HSE06 ΔSCF on r2SCAN+rVV10 geometries gives a surface Si atom (bonded to 3 Si, and to Si of the adsorbate; 0.1 Å above the adsorbate-free surface's top heavy atom) beside the adsorbed product of the step Si-H* + SiMe3(NMe2) → Si-SiMe3* + HNMe2 on H/Si(111) (1 ML, one H on each top Si) (adsorbate coverage of 0.87 per nm²) (remark: its lab check passed, but had no case like this; the product may have lower forms) a core-level Si 2p3/2 binding energy (from the vacuum level of the adsorbate-free surface, calibrated to one measured line) of 103.98 eV and a core-level Si 2p3/2 binding-energy shift (relative to the substrate's own line) of -0.08 eV.
PBEsol ΔSCF on r2SCAN+rVV10 geometries gives a surface Si atom (bonded to F and 3 O; 1.6 Å below the surface's top heavy atom; one of 4 alike) of amorphous SiO2 with 4.1 F per nm² (remark: its lab check passed, but had no case like this; one small patch, and a learned potential made the glass; the surface is metastable, as it has a lower form) a core-level Si 2p3/2 binding energy (from the vacuum level, calibrated to one measured line) of 109.51 eV and a core-level Si 2p3/2 binding-energy shift (relative to the substrate's own line) of 0.26 eV.